Within ωB97M-V/C-PCM//B3LYP-D4, the aqueous cleavage of the Si-O bond of Si(OH)3-OB(OH)2 (a cluster model of borosilicate glass) by H3PO4 (3 further explicit waters, etchant at 1 mol/L, associative path) (remark: this method missed its lab check) is found to have a Gibbs energy of the reactant complex relative to the separated reactants (25 °C) of 1.1 kJ/mol, a Gibbs energy of the first transition state relative to the separated reactants (Si-O forms, 25 °C) of 34.1 kJ/mol, a Gibbs energy of the intermediate relative to the separated reactants (adduct, 25 °C) of 30.2 kJ/mol, a Gibbs energy of the second transition state relative to the separated reactants (Si-O breaks and H transfer, 25 °C) of 56.3 kJ/mol and a Gibbs energy of the product complex relative to the separated reactants (25 °C) of 23.2 kJ/mol.